Crystal, Space group, Case, Theory, Remark, Result
single Ga atom on freestanding monolayer 1H-MoS2 with a top-and-bottom S pair both substituted by O, -, -, RPBE on r2SCAN+rVV10 geometries, the same calculation in r2SCAN+rVV10 missed its lab check, depth of the deepest binding site below the free-atom energy (positive if bound) 1.06 eV; E_TS − E_free atom for penetration through the sheet 4.00 eV; energy relative to an adatom on the pristine sheet at its deepest site -0.30 eV; energy of the penetration transition state referenced to the adatom on the pristine sheet 4.75 eV
NiSi, Pnma, "aluminum–nitrogen pair, where aluminum replaces silicon and nitrogen is displaced from the center of a vacant nickel site,, isostructural with MnP, 96 atomic sites per supercell", r²SCAN, "not checked against measurements; may include binding to the vacancy beside N; the interaction reaches far, so further shells and periodic images may matter", maximum binding energy among the configurations examined (attraction positive) 0.412 eV
one B atom on free-standing monolayer h-BN with a four-atom hole (one B and its three neighbours), -, -, r2SCAN+rVV10, barely checked against measurements, E(host) + E(free atom) − E(host + atom) at the lowest-energy site 4.04 eV; deepest-site energy referenced to an adatom on the defect-free sheet -3.40 eV
isolated Ca atom on free-standing monolayer h-BN with a four-atom hole (one N and its 3 neighbours) passivated by one H on each of its 6 rim atoms, -, -, rev-vdW-DF2 on r2SCAN+rVV10 geometries, the same calculation in r2SCAN+rVV10 missed its lab check, depth of the deepest binding site below the free-atom energy (positive if bound) 0.29 eV; E_TS − E_free atom for penetration through the sheet 0.93 eV; energy relative to an adatom on the pristine sheet at its deepest site -0.08 eV; energy of the penetration transition state referenced to the adatom on the pristine sheet 1.14 eV
Ru, P63/mmc, "defect pair of aluminum and off-center fluorine, each replacing one ruthenium atom,, 96-site supercell, 3.46 Å apart, on lattice sites 3.79 Å apart, sharing 2 host neighbours, F beside 3 Ru", RPBE on rescaled r2SCAN geometries, "the same calculation in r2SCAN missed its lab check on indium's pairs in Cu and Ag; may include binding to the vacancy beside F; the interaction reaches far, so further shells and periodic images may matter", binding energy of the complex (positive if association is favoured) -0.043 eV
Cu, Fm-3m, "Co-C pair (Co on Cu's site and interstitial C), 108-site supercell", PBEsol on rescaled r2SCAN geometries, not checked against measurements; the functionals find different magnetic states, maximum binding energy among the configurations examined (attraction positive) 1.001 eV
one Pb atom on free-standing monolayer 1H-MoSe2 with a vacancy of one Mo and three of its Se neighbours (cut from the upper face), -, -, rev-vdW-DF2 on r2SCAN+rVV10 geometries, the same calculation in r2SCAN+rVV10 missed its lab check, depth of the deepest binding site below the free-atom energy (positive if bound) 3.03 eV; E_TS − E_free atom for penetration through the sheet -2.06 eV; energy relative to an adatom on the pristine sheet at its deepest site -1.95 eV; energy of the penetration transition state referenced to the adatom on the pristine sheet -0.98 eV